DFT results

We ran r2SCAN ΔSCF on r2SCAN+rVV10 geometries on an S atom (bonded to 2 C, and to Si of the surface) of intact adsorbed thiophene on pristine (010) facet of Pnma NiSi (smallest lattice constant b) (at a coverage of 0.89/nm²) (remark: its lab check passed, but had no case like this; the thin slab distorts; the surface is metastable, as it has a lower form) and found that its S 2p3/2 core-level binding energy (CLBE, Fermi-level reference, aligned to one measured peak) is 163.62 eV.

We ran r²SCAN on a near-interface As dangling-bond trap with Al, Ga and In back bonds (one of each) for Al2O3 on As-terminated In0.5Ga0.5As(001) (1.0 Å into the In0.5Ga0.5As from interface 2, the lower As-terminated (001) face of In0.5Ga0.5As against Al2O3, total charge 0, reaction: As-H → bare As + H in a nearby bond) (remark: one path at one site in one model; the bonds that change differ from those named; the products have a lower arrangement; not checked against measurements) and found that its Ea,rev is 0.72 eV and its energy of reaction (final minus initial state) is 0.63 eV.

When gaseous AlCl2Br (name: bromodichloroaluminium) is calculated with ωB97X-D3(BJ), the energy of zero-point vibrations is 0.124 eV.

When the step SiH4* + I* → SiH3* + HI* on TaSi2(10-12) with Si termination is calculated with rev-vdW-DF2 (remark: the barrier may be far too high, as the path may not begin at the reactant's lowest pose), the stretched Si-H bond length in the TS geometry (bond breaking) is 2.07 Å, the length of the forming H-I bond in the transition state is 1.93 Å, the magnitude of the imaginary vibrational wavenumber at the saddle point, slab kept rigid is 681 cm^-1, the net Bader charge of the adsorbate at the transition state is -0.66 e and the zero-point vibrational energy correction to the forward reaction barrier is -0.13 eV.

We ran HISS + one-dimensional multiphonon theory with HSE06 coupling on a substitutional platinum impurity in germanium (total spin moment of 1 μB in the -1 charge state and 0 μB in the -2 charge state) (remark: the spin is unsure; the carrier changes its orbital on the way; such values missed their lab check badly, and real capture can be far faster) and found that its electron capture cross section by direct multiphonon emission at 300 K for the defect in charge state -1 is 1.1e-16 cm².

We ran ωB97M-V//ωB97X-D3(BJ) on electron-impact cracking of WF3Cl3 gas to WF3Cl2⁺ + Cl + 2e⁻ (remark: not checked against measurements) and found that its thermodynamic energy threshold E_thr at 0 K is 11.36 eV.

We ran ωB97M-V without VV10//ωB97X-D3(BJ) on gaseous PdF3 (name: palladium trifluoride) and found that its permanent dipole moment (PDM) is 2.94 D.

We ran RPBE ΔSCF on r2SCAN+rVV10 geometries on a surface Cu atom (bonded to H and 9 Cu; level with the adsorbate-free surface's top heavy atom; one of 2 alike) beside reacted AlH3(NEtMe2) (split into C4H13AlN (on Cu) and H (on Cu)) on bare Cu(111) (coverage 1.14 per nm²) (remark: its lab check passed, but had no case like this; other products may be lower) and found that its Cu 2p3/2 core-level binding energy (CLBE, Fermi-level reference, aligned to one measured peak) is 932.71 eV and its Cu 2p3/2 core-level shift with respect to the substrate line is -0.10 eV.

When an O atom (neighbours Zn at 1.95 Å (which has 4 O), Ga at 1.97 Å (4 O), Zn at 2.00 Å (4 O), Ga at 2.01 Å (4 O); 2.06 Å from the defect) at an O vacancy (charge +2; the missing O was bonded to 1 Ga and 2 Zn; nearest metals Ga at 1.8 Å, Zn at 2.1 Å, Zn at 2.2 Å, Ga at 3.2 Å and Zn at 3.5 Å) in gallium zinc oxide (amorphous, 1 Ga per 1 Zn) is calculated with r²SCAN (remark: not checked against measurements; a learned potential made the glass; without the cell's charged background, about 0.2 eV higher per unit of positive charge; with the core hole its sign may differ), the O 1s binding energy shift without final-state effects, relative to the O average in the defect-free film is 1.45 eV and the O 1s BE shift (initial state only, same atom, defective minus pristine) is 1.52 eV.

When TaF5 + Si2H6 → Ta(SiH3)F4 + SiH3F (silylation, gas phase) is calculated with PW6B95-D3(BJ)//ωB97X-D3(BJ) (remark: not checked against measurements), the enthalpy of reaction at 298 K is 45.1 kJ mol⁻¹.

When the gas-phase reaction La(NCO)3 → La(NCO)2 + NCO is calculated with r2SCAN-D4//PBE0-D3(BJ) (remark: not checked against measurements), the bond dissociation energy at 298 K (as an enthalpy) is 492.8 kJ mol⁻¹.

When interstitial zinc in cubic hafnium(III) nitride (Fm-3m, #225) is calculated with r²SCAN (remark: not checked against measurements; it pushes an atom of N off its site), the Zn defect formation energy (reference: elemental bulk Zn) is 8.17 eV.